| Crystal | Space group | System | Method | Remark | Result | experiment |
|---|---|---|---|---|---|---|
| WV2O6 | P42/mnm | - | DFT (r2SCAN) | - | a 4.622 angstrom; lattice constant c 8.864 angstrom | a = 4.629, c = 8.912 Å (trirutile, X-ray powder diffraction) |
| monoclinic PdTe2O5 | C2/c, no. 15 | neutral vacancy on the oxygen sublattice (site 1 of 3), relative to the pure elements, supercell of 32 atoms | SevenNet-l3i5 (machine-learned potential) | - | E_f 1.83 eV | - |
| wurtzite-derived zinc silicon nitride | - | iron incorporated on the silicon sublattice, x_Fe = 25% | DFT (r2SCAN) | - | a 5.315 angstrom; cell parameter along the b axis 6.257 angstrom; lattice constant c 5.084 angstrom; avg. dopant–NN distance (4 neighbors) 1.890 angstrom; change in average atomic volume 2.841 % | - |
| hexagonal AlInV4C2 | P-6m2, no. 187 | neutral indium-on-aluminum antisite, relative to the pure elements, supercell of 32 atoms | DFT (r2SCAN) | - | E_f 0.67 eV | - |
| tetragonal AgSr2LiO4 | P4/mmm, no. 123 | neutral vacancy on the oxygen sublattice, 32-atom supercell | DFT (r2SCAN) | - | mean radial displacement of the defect's first coordination shell (positive outward) -0.001 angstrom; maximum change in position of a host atom 0.161 angstrom | - |
| Cr2B | I4/mcm | (100) surface, 10.2 Å film | DFT (r2SCAN) | doubtful | DOS within ~0.2 eV of E_F 0.669 states/eV per atom; DOS spin polarization near E_F 2.46 %; max. atomic spin moment m_s 3.158 μ_B | - |
| monoclinic AgAuF5 | C2/c, no. 15 | zinc incorporated on the silver sublattice, 1-in-4 replacement | HSE06+D3(BJ) | doubtful | calculated largest energy gap near the Fermi level 2.365 eV | - |
| AgZnPS4 | I-4 | Si substituting for P, 1 in 5 | DFT (r2SCAN) | - | a 5.806 angstrom; lattice constant c 9.212 angstrom; avg. dopant–NN distance (4 neighbors) 2.124 angstrom; change in average atomic volume 0.085 % | - |
| CaCo3V4O12 | Im-3 | neutral Co-on-V antisite, 40-atom cell | DFT (r2SCAN) | - | mean radial displacement of the defect's first coordination shell (positive outward) 0.004 angstrom; maximum change in position of a host atom 0.083 angstrom | - |
| monoclinic CuCrO2 (copper(I) chromite) | C2/m, no. 12 | neutral hydrogen in an interstitial position, 32-atom supercell | optB88-vdW | - | total magnetization of the cell 0.998 μ_B; max. atomic spin moment m_s 2.668 μ_B | - |
| rhombohedral VIn2MgO6 | R3, no. 146 | neutral vacancy on the magnesium sublattice, 40-atom supercell | N12 | - | DOS within ~0.4 eV of E_F 0.219 states/eV per atom; DOS spin polarization near E_F 69.25 %; total magnetization of the cell 1.997 μ_B; max. atomic spin moment m_s 0.595 μ_B | - |
| tetragonal PdCo4Se8 | I-4m2, no. 119 | - | hybrid DFT (HSE06) | - | DOS within ~0.4 eV of E_F 0.331 states/eV per atom | - |
| V3Ru3Ga2 | R3m | (11-20) surface, 10.5 Å film | hybrid DFT (HSE06) | - | DOS within ~0.2 eV of E_F 0.411 states/eV per atom | - |
| rhombohedral Ga4NiCo2Ir(11-20) surface | R-3m, no. 166 | 8.2 Å thick layer | HISS | doubtful | work function Φ 4.71 eV | - |
| hexagonal ScRbTe2(11-20) surface | P63/mmc, no. 194 | 10.6 Å thick layer | HISS+SOC | - | VBM depth below vacuum 4.60 eV | - |
| rhombohedral SrBaPBr(11-20) surface | R3m, no. 160 | 4.5 Å thick layer | DFT (PBEsol) | - | specific surface energy 0.55 J/m2 | - |
| In2AlPSb2 | I-4m2 | - | hybrid DFT (HSE06) | - | formation enthalpy -0.25 eV per atom | - |
| monoclinic Bi2Se3O10 | C2/c, no. 15 | phosphorus incorporated on the oxygen sublattice (site 4 of 5), 1-in-20 replacement | hybrid DFT (HSE06) | - | a 16.12 angstrom; cell parameter along the b axis 7.938 angstrom; lattice constant c 8.210 angstrom; average distance from the dopant site to its nearest neighbor 2.264 angstrom; change in average atomic volume 4.374 % | - |
| orthorhombic CuIrB | Fdd2, no. 43 | neutral vacancy on the copper sublattice, 24-atom supercell | vdW-DF3-opt1 | - | DOS within ~0.4 eV of E_F 0.246 states/eV per atom | - |
| orthorhombic NbScB3(001) surface | Cmcm, no. 63 | 7.8 Å thick layer | DFT (r2SCAN) | - | average nearest-neighbor distance 2.025 angstrom; geometric slab thickness excluding atomic radii 6.551 angstrom; smallest interatomic separation 1.717 angstrom | - |
| rhombohedral MgBa2B2O6 | R-3m, no. 166 | zinc incorporated on the boron sublattice, 1-in-8 replacement | DFT (r2SCAN) | - | total magnetization of the cell 1 μ_B; max. atomic spin moment m_s 0.201 μ_B | - |
| hexagonal Pd6MnHf | P63/mmc, no. 194 | chromium incorporated on the manganese sublattice, x_Cr = 25% | WC | - | DOS within ~0.4 eV of E_F 0.688 states/eV per atom; DOS spin polarization near E_F 18.69 %; total magnetization of the cell 14.31 μ_B; max. atomic spin moment m_s 3.803 μ_B | - |
| tetragonal Ni4CaSb2(001) surface | P42/mnm, no. 136 | 9.8 Å thick layer | optB88-vdW | - | work function Φ 3.95 eV | - |
| tetragonal NiIr2O6(100) surface | P42/mnm, no. 136 | 4.4 Å thick layer | DFT (r2SCAN) | - | specific surface energy 1.87 J/m2 | - |
| monoclinic GaZnAgSe3(010) surface | Cm, no. 8 | 6.0 Å thick layer | DFT (r2SCAN) | - | calculated direct gap E_g,dir 1.980 eV | - |
| Cs2LiAgTiTe4 | P2 | - | DFT (r2SCAN) | - | directionally averaged hole effective mass (harmonic mean) 1.274 m0 | - |
| orthorhombic GaAl2Hf | F222, no. 22 | - | AM05 | - | DOS within ~0.4 eV of E_F 0.329 states/eV per atom | - |
| NiSn6Bi | C2/m | (110) surface, 17.1 Å film | DFT (r2SCAN) | - | average nearest-neighbor distance 2.646 angstrom; geometric slab thickness excluding atomic radii 15.70 angstrom; smallest interatomic separation 2.437 angstrom | - |
| Mg2Zn3SSe4 | R3m | - | DFT (r2SCAN) | - | a 4.035 angstrom; lattice constant c 49.81 angstrom | - |
| monoclinic Ni5Pd7(100) surface | C2/m, no. 12 | 16.3 Å thick layer | DFT (r2SCAN) | - | specific surface energy 1.74 J/m2 | - |
| cubic ZnBe3Te4 | P-43m, no. 215 | - | r²SCAN0 | - | calculated largest energy gap near the Fermi level 3.566 eV; calculated E_gap (HOMO-LUMO) 3.566 eV | - |
| Rb5KMo2Se8 | P-42m | - | DFT (PBEsol) | - | formation enthalpy -0.81 eV per atom | - |